Calculated properties

| crystal | symmetry | system | functional | remark | bandgap (GGA-PBE) [eV] |
|---|---|---|---|---|---|
| Tb₃ScS₆ | #146 | compare: structure | PBE | 4f levels left out | 2.19 |